Simulation summary

| formula | space group | system | theory | volume [Å³ per atom] |
|---|---|---|---|---|
| CuPbBi | F-43m | at 3 GPa | HISS | 24.6 |
| Ti3MoSi2 | #164 | - | DFT-PBEsol | 14.5 |
| SrCu2Sn | #166 | - | DFT-r2SCAN | 22.8 |
| Ga3BNAs3 | #8 | - | r²SCAN+SOC | 17.6 |
| Sn4GeTe5 | #166 | - | PBE0 | 31.1 |
| TiVMoRu | #216 | - | MACE-MPA-0 (machine-learned potential) | 14.5 |
| Pd7Hg | Fm-3m | - | DFT (LDA) | 14.7 |
| ScNbCo4 | #216 | (110) biaxial strain, ε = +1% | DFT-r2SCAN | 12.8 |
| ScGeNO2 | #74 | - | DFT-r2SCAN | 10.0 |
| MgAl2SnO6 | R3 | - | rigid-ion Morse (force field) | 9.8 |
| TaSbO | #14 | - | DFT-PBEsol | 17.4 |
| WPd2Ag | #123 | (001) biaxial strain, ε = +0.75% | EAM (force field) | 16.5 |